{"compound": "WMoO6", "space_group": "Cmcm, #63", "system": "ε_biax = -1.5% in the (001) plane", "method": "GGA-PBEsol", "remark": "doubtful", "mean nearest-neighbour (NN) spacing [Å]": 1.798, "shortest bond length from Mo to its first coordination sphere [Å]": 1.716}
{"compound": "In3NSb2", "space_group": "Immm, #71", "system": "keeping the In3NAs2 lattice", "method": "GGA-PBE", "mean nearest-neighbour (NN) spacing [Å]": 2.564, "avg. NN distance at the Sb site (6 neighbors) [Å]": 2.936}
{"compound": "Te5Se7", "space_group": "P1, #1", "system": "(001) plane strained biaxially by +2%, remaining dimensions unchanged", "method": "GGA-PBEsol", "mean nearest-neighbour (NN) spacing [Å]": 2.559, "shortest bond length from Se to its first coordination sphere [Å]": 2.467, "d_max from Se to its first coordination shell [Å]": 2.696}
{"compound": "In3SbP2", "space_group": "I-4m2, #119", "system": "(110) plane strained biaxially by -1.5%, remaining dimensions unchanged", "method": "GGA-PBE", "mean nearest-neighbour (NN) spacing [Å]": 2.624, "shortest bond length from P to its first coordination sphere [Å]": 2.591, "d_max from P to its first coordination shell [Å]": 2.594}
{"compound": "CdAu2Sn", "space_group": "F-43m, #216", "system": "keeping the CdZn2Sn lattice", "method": "GGA-PBEsol", "mean nearest-neighbour (NN) spacing [Å]": 2.953, "avg. NN distance at the Au site (8 neighbors) [Å]": 2.953}
{"compound": "TaTe2", "system": "freestanding sheet, in-plane εxx = εyy = +4.5%", "method": "LDA", "mean nearest-neighbour (NN) spacing [Å]": 2.793, "separation of the outermost nuclei along the surface normal [Å]": 3.514, "shortest bond length from Ta to its first coordination sphere [Å]": 2.793, "d_max from Ta to its first coordination shell [Å]": 2.793}
{"compound": "KAlGeO4", "space_group": "P31c, #159", "system": "keeping the KAlSiO4 lattice", "method": "r²SCAN", "mean nearest-neighbour (NN) spacing [Å]": 1.881, "avg. NN distance at the Ge site (4 neighbors) [Å]": 1.731}
{"compound": "BaCaSn2O6", "space_group": "P4/mmm, #123", "system": "keeping the SrCaSn2O6 lattice", "method": "GGA-PBE", "mean nearest-neighbour (NN) spacing [Å]": 2.198, "avg. NN distance at the Ba site (12 neighbors) [Å]": 2.935}
{"compound": "ZrSnSe4", "system": "freestanding sheet, +2% in-plane uniaxial strain perpendicular to the shortest lattice vector, other dimensions fixed", "method": "GGA-PBEsol", "mean nearest-neighbour (NN) spacing [Å]": 2.686, "separation of the outermost nuclei along the surface normal [Å]": 3.167, "shortest bond length from Zr to its first coordination sphere [Å]": 2.676, "d_max from Zr to its first coordination shell [Å]": 2.733}
{"compound": "Ag3In4Sb", "space_group": "Pm, #6", "system": "strained +0.75% in shear between [100] and [010]", "method": "GGA-PBEsol", "mean nearest-neighbour (NN) spacing [Å]": 2.804, "shortest bond length from Sb to its first coordination sphere [Å]": 2.803, "d_max from Sb to its first coordination shell [Å]": 3.003}
{"compound": "Cu3GeSe4", "system": "sheet", "method": "GGA-PBE", "mean nearest-neighbour (NN) spacing [Å]": 2.462, "separation of the outermost nuclei along the surface normal [Å]": 1.933, "lattice parameter along the a axis [Å]": 6.685, "avg. NN distance at the Cu site (4 neighbors) [Å]": 2.426}
{"compound": "LiBGeO4", "space_group": "I-4, #82", "system": "strained +4.5% in shear between [110] and [001]", "method": "GGA-PBE", "mean nearest-neighbour (NN) spacing [Å]": 1.597, "shortest bond length from B to its first coordination sphere [Å]": 1.474, "d_max from B to its first coordination shell [Å]": 1.496}
{"compound": "Ge2TeSe", "space_group": "Pmc2_1, #26", "system": "uniaxial strain ∥ [100]: -3.6%, transverse dimensions constant", "method": "rev-vdW-DF2", "mean nearest-neighbour (NN) spacing [Å]": 2.622, "shortest bond length from Te to its first coordination sphere [Å]": 2.762, "d_max from Te to its first coordination shell [Å]": 2.848}
{"compound": "Li2IrCd", "space_group": "F-43m, #216", "method": "GGA-PBEsol", "mean nearest-neighbour (NN) spacing [Å]": 2.696, "lattice parameter along the a axis [Å]": 6.227, "avg. NN distance at the Cd site (8 neighbors) [Å]": 2.696}
{"compound": "MoSeTe", "system": "sheet, +0.75% biaxial strain in its plane", "method": "GGA-PBEsol", "mean nearest-neighbour (NN) spacing [Å]": 2.595, "separation of the outermost nuclei along the surface normal [Å]": 3.903, "shortest bond length from Mo to its first coordination sphere [Å]": 2.497, "d_max from Mo to its first coordination shell [Å]": 2.828}
{"compound": "KVOS", "space_group": "Pmm2, #25", "system": "keeping the KVOSe lattice", "method": "GGA-PBEsol", "mean nearest-neighbour (NN) spacing [Å]": 2.205, "avg. NN distance at the S site (2 neighbors) [Å]": 2.369}
{"compound": "Ba2MgF6", "space_group": "P-3m1, #164", "system": "keeping the Pb2MgF6 lattice", "method": "GGA-PBE", "mean nearest-neighbour (NN) spacing [Å]": 2.322, "avg. NN distance at the Ba site (8 neighbors) [Å]": 2.595}
{"compound": "InSe", "space_group": "Pnnm, #58", "system": "keeping the InS lattice", "method": "GGA-PBEsol", "mean nearest-neighbour (NN) spacing [Å]": 2.586, "avg. NN distance at the Se site (3 neighbors) [Å]": 2.648}
{"compound": "Pt2GeSi", "space_group": "Pmn21", "system": "+1.5% biaxial strain in the (010) plane, other dimensions held", "method": "GGA-PBE", "mean nearest-neighbour (NN) spacing [Å]": 2.483, "shortest bond length from Ge to its first coordination sphere [Å]": 2.525, "d_max from Ge to its first coordination shell [Å]": 3.040}
{"compound": "ZrTiS4", "space_group": "I-4m2, #119", "system": "(110) plane strained biaxially by +2%, remaining dimensions unchanged", "method": "GGA-PBEsol", "mean nearest-neighbour (NN) spacing [Å]": 2.440, "shortest bond length from Zr to its first coordination sphere [Å]": 2.505, "d_max from Zr to its first coordination shell [Å]": 2.525}
{"compound": "PbSnSeTe", "space_group": "P4/mmm", "system": "+3.6% biaxial strain in the (001) plane, other dimensions held", "method": "GGA-PBE", "mean nearest-neighbour (NN) spacing [Å]": 3.151, "shortest bond length from Sn to its first coordination sphere [Å]": 3.151, "d_max from Sn to its first coordination shell [Å]": 3.283}
{"compound": "Co3Pd", "space_group": "P-3m1", "system": "+3% uniaxial strain along [0001], other dimensions held", "method": "GGA-PBEsol", "mean nearest-neighbour (NN) spacing [Å]": 2.497, "shortest bond length from Co to its first coordination sphere [Å]": 2.447, "d_max from Co to its first coordination shell [Å]": 2.679}
{"compound": "Cs2HgO2", "space_group": "I4/mmm, #139", "system": "(001) plane strained biaxially by +2%, remaining dimensions unchanged", "method": "GGA-PBE", "mean nearest-neighbour (NN) spacing [Å]": 2.366, "shortest bond length from O to its first coordination sphere [Å]": 2.004, "d_max from O to its first coordination shell [Å]": 2.004}
{"compound": "PtAuGe2", "space_group": "Pnnm, #58", "system": "keeping the PtCuGe2 lattice", "method": "GGA-PBEsol", "mean nearest-neighbour (NN) spacing [Å]": 2.522, "avg. NN distance at the Au site (8 neighbors) [Å]": 2.551}